## bixbyite indium sesquioxide, pair made of a Mg substitutional on In and a Sn substitutional on In (Mg_In–Sn_In), charge +1, spin 1/2, on the In site with 6 O at a mean 2.18 Å and the In site with 6 O at a mean 2.19 Å, about C1 symmetry, nucleus: In with 6 O at 2.13 to 2.27 Å, 4.64 Å from the atom with the most spin
HSE06 results
quadrupole coupling eQVzz/h of ¹¹⁵In: 89.7 MHz
field-gradient asymmetry η: 0.82
net spin on the atom (in its Voronoi cell): 0.001 electrons
net s spin on the atom (in its PAW sphere): -0.002 electrons
net d spin on the atom (in its PAW sphere): 0.003 electrons

## ferroelectric orthorhombic hafnium dioxide, In substitutional on Hf (In_Hf), charge +1, spin 1, about C1 symmetry, nucleus: In with 7 O at 2.06 to 2.44 Å, part of the defect, 2.33 Å from the atom with the most spin
HSE06 results
remark: a lower, rearranged state exists; the electron may be partly the host's own
quadrupole coupling eQVzz/h of ¹¹⁵In: -185 MHz
field-gradient asymmetry η: 0.89
net spin on the atom (in its Voronoi cell): -0.002 electrons
net s spin on the atom (in its PAW sphere): -0.007 electrons
net p spin on the atom (in its PAW sphere): -0.004 electrons
net d spin on the atom (in its PAW sphere): 0.005 electrons

## indium gallium zinc oxide [P2/m], Re substitutional on Ga (Re_Ga), Ga and Zn ordered in rows, charge +2, spin 1, about Cs symmetry, nucleus: In with 6 O at 2.13 to 2.25 Å, 3.69 Å from the atom with the most spin, mean of 2 alike
PBEsol on HSE06 geometries results
remark: the sign means little, as η is near 1
quadrupole coupling eQVzz/h of ¹¹⁵In: 150 MHz